{"formula": "methylated amorphous SiO2 with 2.8 × 10¹⁴ Si-CH3/cm² and 1.4 × 10¹⁴ OH/cm² (SiOCH model)", "case": "reaction O-H* + Mn(iPr-amd)2 → O-Mn(iPr-amd)* + HiPr-amd (Mn(iPr-amd)2 = bis(N,N'-diisopropylacetamidinato)manganese) at a full inhibitor layer of (dimethylamino)trimethylsilane (bound by SiMe3(NMe2) + H* → SiC3H9* + C2H7N; 0.7 per nm²), in-plane cell area 1.45 nm²", "xc": "r2SCAN+rVV10", "remark": "not checked against measurements; one patch of a glass that a learned potential made; the slab may have a lower form", "energy change of reaction from isolated reactants to adsorbed products [eV]": -1.51, "E(separated products) − E(separated reactants) [eV]": 0.28}
{"formula": "pristine cubic TaN(100), distorted", "case": "tetrakis(dimethylamido)hafnium adsorbed on a full inhibitor layer of aniline (bound by aniline → C6H6N* + ½ H2; 3.9 per nm²), less one molecule per cell,, in-plane cell area 1.54 nm²", "xc": "r2SCAN+rVV10", "remark": "the ideal slab's distortion is peculiar to this cell", "nearest-neighbour distance from the molecule's H to surface Ta [angstrom]": 2.67, "h(Hf) of the precursor above the uppermost heavy atom of the unperturbed layer [angstrom]": 1.0, "adsorbate net charge from Bader analysis [e]": -0.03}
{"formula": "aminated m-HfO2(001) slab carrying bridge-bonded NH2 (3.8 nm⁻²) and bridge-bonded OH (3.8 nm⁻²)", "case": "reaction [C6H6N]* + HfCl4 → Cl* + [C6H6N]HfCl3 at a full inhibitor layer of aniline (bound by aniline + NH2* → C6H6N* + NH3; 3.8 per nm²), in-plane cell area 1.06 nm²", "xc": "optB88-vdW//r2SCAN+rVV10", "remark": "not checked against measurements; the slab has a lower form", "E(separated products) − E(separated reactants) [eV]": 1.18}
{"formula": "bare Cu(111) slab", "case": "reaction [C12H28NSi]* + HfCp(NMe2)3 → NMe2* + [C12H28NSi]Hf(C5H5)(NMe2)2* (HfCp(NMe2)3 = (cyclopentadienyl)tris(dimethylamido)hafnium) at a full inhibitor layer of (dimethylamino)dimethyl(octyl)silane (bound by SiMe2(nOct)(NMe2) → SiC12H28N* + ½ H2; 1.3 per nm²), in-plane cell area 1.48 nm², pressure of the gas 10 Pa", "xc": "transition-state theory on rev-vdW-DF2//r2SCAN+rVV10", "remark": "not checked against measurements; the product can fall back, so it assumes a further step that takes 1 s; with estimated vibrations", "log10 of the net turnover frequency in s⁻¹ at 150 °C, neglecting competing reactions": -25.5, "log10 of the net turnover frequency in s⁻¹ at 250 °C, neglecting competing reactions": -22.6, "log10 of the net turnover frequency in s⁻¹ at 350 °C, neglecting competing reactions": -21.4}
{"formula": "bare W(110) slab", "case": "reaction Hf(NMe2)4 → C8H23HfN4* + H* (by C-H scission; Hf(NMe2)4 = tetrakis(dimethylamido)hafnium) at a full inhibitor layer of (3-aminopropyl)triethoxysilane (bound by APTES → SiC7H18NO2* + C2H5O*; 1.3 per nm²), in-plane cell area 1.48 nm², pressure of the gas 10 Pa", "xc": "transition-state theory on r2SCAN+rVV10", "remark": "not checked against measurements; a product has no bond to the surface, and might desorb; assumes that the H is carried off; the reference layer relaxed to a lower form; with estimated vibrations", "log10 of the net turnover frequency in s⁻¹ at 150 °C, neglecting competing reactions": -17.3, "log10 of the net turnover frequency in s⁻¹ at 250 °C, neglecting competing reactions": -15.3, "log10 of the net turnover frequency in s⁻¹ at 350 °C, neglecting competing reactions": -13.9}
{"formula": "bare Ru(0001) slab", "case": "reaction [C4H7O]* + MoO2Cl2 → Cl* + [C4H7O]MoO2Cl* at a full inhibitor layer of butanal (bound by butanal → C4H7O* + ½ H2; 3.8 per nm²), in-plane cell area 1.57 nm²", "xc": "r2SCAN+rVV10", "remark": "not checked against measurements; from a constrained structure, not a true saddle", "ΔE_TS (vs. separated reactants) [eV]": -1.80}
{"formula": "Si(100)-(2×1), with one H on each dimer atom, carrying the product of Si-H* + Ru(cymene)(chd) → Si-Ru(cymene)(chd·H)*", "case": "H2 adsorbed, in-plane cell area 1.18 nm²", "xc": "optB88-vdW//r2SCAN+rVV10", "remark": "not checked against measurements; the precursor's own reaction is doubtful", "ΔE_ads for the molecularly adsorbed state (negative = stable) [eV]": -0.11}
{"formula": "disordered RuO2 layer on Ru(0001), with 3.8 OH per nm² (a model of ruthenium's native oxide)", "case": "reaction Hf(NMe2)4 → C8H23HfN4* + H* (by C-H scission; Hf(NMe2)4 = tetrakis(dimethylamido)hafnium) at a full inhibitor layer of butanethiol (bound by BuSH + OH* → C4H9S* + H2O; 3.8 per nm²), in-plane cell area 1.57 nm²", "xc": "rev-vdW-DF2//r2SCAN+rVV10", "remark": "not checked against measurements; an unconfirmed saddle; its electronic state is in doubt; one patch of a glass that a learned potential made", "ΔE_TS (vs. separated reactants) [eV]": 0.56, "activation barrier from the adsorbed state [eV]": 1.30, "E_TS(inhibited) − E_TS(uninhibited), each at its best site [eV]": 2.12}
{"formula": "bare TiN(100) slab", "case": "reaction [C3H7O]* + MoO2Cl2 → Cl* + [C3H7O]MoO2Cl at a full inhibitor layer of isopropanol (bound by iPrOH → C3H7O* + ½ H2; 5.0 per nm²), less one molecule per cell,, in-plane cell area 1.78 nm², pressure of the gas 10 Pa", "xc": "transition-state theory on rev-vdW-DF2//r2SCAN+rVV10", "remark": "not checked against measurements; in the adsorbed product the ligand only bridges to the surface; with estimated vibrations", "log10 of the net turnover frequency in s⁻¹ at 250 °C, neglecting competing reactions": 4.0, "log10 of the net turnover frequency in s⁻¹ at 400 °C, neglecting competing reactions": 2.9, "log10 of the net turnover frequency in s⁻¹ at 550 °C, neglecting competing reactions": 2.0}
{"formula": "H/Si0.5Ge0.5(100)-(2×1) (two H per dimer, one on each atom)", "case": "reaction Si-H* + RuCp2 → Si-Ru(C5H5)* + CpH (with further changes of bonds; RuCp2 = bis(cyclopentadienyl)ruthenium), in-plane cell area 1.22 nm², pressure of the gas 10 Pa", "xc": "transition-state theory on rev-vdW-DF2//r2SCAN+rVV10", "remark": "this method missed its lab check on sticking probabilities; one random arrangement of the alloy; other bonds change too", "log10 of the net turnover frequency in s⁻¹ at 150 °C, neglecting competing reactions": -13.7, "log10 of the net turnover frequency in s⁻¹ at 250 °C, neglecting competing reactions": -11.0, "log10 of the net turnover frequency in s⁻¹ at 350 °C, neglecting competing reactions": -9.1, "log10 of the net turnover frequency in s⁻¹ at 450 °C, neglecting competing reactions": -7.8}
{"formula": "amorphous Si3N4 surface with 4.3 F atoms and 4.3 NH groups per nm²", "case": "bis(cyclopentadienyl)ruthenium adsorbed, in-plane cell area 1.16 nm²", "xc": "transition-state theory on optB88-vdW//r2SCAN+rVV10", "remark": "not checked against measurements; one patch of a glass that a learned potential made; the slab has a lower form", "Arrhenius activation energy for molecular desorption (250 °C) [eV]": 0.66, "150 °C rate constant for desorption as the intact molecule, as log10(k/s⁻¹)": 8.5, "250 °C rate constant for desorption as the intact molecule, as log10(k/s⁻¹)": 10.0, "350 °C rate constant for desorption as the intact molecule, as log10(k/s⁻¹)": 11.0, "450 °C rate constant for desorption as the intact molecule, as log10(k/s⁻¹)": 11.8}
{"formula": "hydroxylated rutile SnO2(110) (4.7 terminal and 4.7 bridging OH per nm²)", "case": "reaction O-H* + HfCl4 → O-HfCl3* + HCl, in-plane cell area 1.29 nm²", "xc": "HSE06-D3(BJ)//r2SCAN+rVV10", "remark": "r2SCAN+rVV10 missed its lab check on barriers; sensitive to the slab's thickness", "activation barrier from the adsorbed state [eV]": 0.86, "ΔE_TS (vs. separated reactants) [eV]": -1.27}
{"formula": "wurtzite CoO(0001) with 5.7 bridging OH per nm² (a model of cobalt's native oxide)", "case": "reaction C2H5O* → C2H4O + H* at a full inhibitor layer of ethanol (bound by EtOH + OH* → C2H5O* + H2O; 5.7 per nm²), 1.40 nm² cell", "xc": "transition-state theory on rev-vdW-DF2//r2SCAN+rVV10", "remark": "r2SCAN+rVV10 missed its lab check on layers' densities and losses; an unconfirmed saddle; the loss may only thin the layer; the saddle may be that of another motion; this method nearly closes the oxide's gap; with estimated vibrations", "log10 of the net turnover frequency in s⁻¹ at 150 °C, neglecting competing reactions": 0.6, "log10 of the net turnover frequency in s⁻¹ at 250 °C, neglecting competing reactions": 3.1, "log10 of the net turnover frequency in s⁻¹ at 350 °C, neglecting competing reactions": 4.8, "log10 of the net turnover frequency in s⁻¹ at 450 °C, neglecting competing reactions": 6.0}
{"formula": "hydroxylated wurtzite ZnO(0001) (5.6 bridging OH/nm²)", "case": "reaction O-H* + MoF6 → O-MoF5* + HF (with that O pulled off the surface in the product's settled form), in-plane cell area 1.08 nm², pressure of the gas 10 Pa", "xc": "transition-state theory on r2SCAN+rVV10", "remark": "not checked against measurements; the polar slab has an unscreened field", "Arrhenius-form activation energy for release of the gaseous product from the surface at 250 °C [eV]": 0.55, "log₁₀ of the Arrhenius prefactor for desorption of the gaseous reaction product, in s⁻¹, at 250 °C": 15.3, "common logarithm of k_des in s⁻¹ for the volatile product at 250 °C": 10.0}
{"formula": "amorphous Al2O3 with 7.2 OH per nm²", "case": "reaction O-H* + MoO2(acac)2 → O-MoO2(acac)* + Hacac (MoO2(acac)2 = bis(acetylacetonato)dioxomolybdenum) at a full inhibitor layer of acetic acid (bound by AcOH + OH* → C2H3O2* + H2O; 5.4 per nm²), 1.11 nm² cell", "xc": "rev-vdW-DF2//r2SCAN+rVV10", "remark": "not checked against measurements; crowded by its periodic images; one patch of a glass that a learned potential made; the inhibitors move aside, over an unknown barrier; the reference layer relaxed to a lower form; the slab has a lower form", "activation barrier from the adsorbed state [eV]": 2.74}
{"formula": "amorphous Ta2O5 with 4.7 OH per nm², carrying the product of O-H* + Mo(PhEt)2 → O-Mo(PhEt)(PhEt·H)*", "case": "H2 adsorbed, 1.27 nm² cell", "xc": "transition-state theory on rev-vdW-DF2//r2SCAN+rVV10", "remark": "not checked against measurements; includes a rearrangement of the surface; one patch of a glass that a learned potential made; the precursor's own reaction is doubtful; the slab has a lower form", "Arrhenius activation energy for molecular desorption (250 °C) [eV]": 0.22, "150 °C rate constant for desorption as the intact molecule, as log10(k/s⁻¹)": 10.4, "250 °C rate constant for desorption as the intact molecule, as log10(k/s⁻¹)": 10.9, "350 °C rate constant for desorption as the intact molecule, as log10(k/s⁻¹)": 11.2, "450 °C rate constant for desorption as the intact molecule, as log10(k/s⁻¹)": 11.5}